Calculated properties

formula & case & method & remark & work function [eV] \\
\hline
NbSSe & ultrathin sheet, uniaxial ΔL/L$_{0}$ = +3% along the in-plane direction orthogonal to a shortest lattice vector & r2SCAN & doubtful & 5.78 \\
TiSSe & ultrathin sheet, same cell size and shape as MoSSe & LDA & - & 5.89 \\
SnWS$_{2}$Se$_{2}$ & ultrathin sheet & PBEsol & - & 5.39 \\
Hf$_{2}$S$_{2}$SeTe & ultrathin sheet, isotropic in-plane strain of -1.2% & PBE & doubtful & 4.91 \\
VS2 & sheet & r2SCAN & - & 5.55 \\
TiBr$_{3}$ & ultrathin sheet, isotropic in-plane strain of -0.75% & LDA & - & 4.99 \\
HfTiMoS6 & sheet & HSE06 & doubtful: this k-mesh is coarse for a metal & 6.27 \\
GaCuTe$_{2}$ & ultrathin sheet & r2SCAN & doubtful & 5.38 \\
YCI & ultrathin sheet & LDA & - & 4.63 \\
Mo2SeTe3 & sheet, +0.75% biaxial strain in its plane & LDA & doubtful & 4.67 \\
GeSc2Se2Te2 & sheet & LDA & doubtful & 5.20 \\
HfNbS4 & sheet & PBEsol & - & 5.39 \\